Calculated properties

When the (001) surface of B14Se5 (space group Cmcm) is calculated with r2SCAN+rVV10, the specific surface energy is 0.87 J/m².